First-principles data

| Formula | Space group | Case | Functional | Theoretical band gap [eV] |
|---|---|---|---|---|
| PbCdBr4 | P2/m | sheet, 2 layers | rev-vdW-DF2 | 2.68 |